Calculated properties

* Rb2AcLaS4 (P2/m, monoclinic), phosphorus-on-sulfur substitution (next to 2 Ac, 1 La and 3 Rb), on 1 of 16 sublattice sites: DFT-r2SCAN cell parameter a 7.632 angstrom, b-axis length 4.375 angstrom, lattice parameter c 8.115 angstrom, mean distance between the dopant and its 6 nearest neighbours 3.236 angstrom, per-atom volume change ΔV/V0 0.592 %
* BaNiSe2O8 (R-3, rhombohedral): DFT-HSE06 cell parameter a 5.011 angstrom, lattice parameter c 23.00 angstrom